Calculated properties

Cu₄Y₃Si₂ [C2/m, #12] / hybrid DFT (HSE06) / mean density of states in a window of roughly ±0.2 eV centred on E_F: 0.302 states/eV per atom
ZnPtHf [Cmcm, #63] / vdW-DF-cx / mean density of states in a window of roughly ±0.2 eV centred on E_F: 0.414 states/eV per atom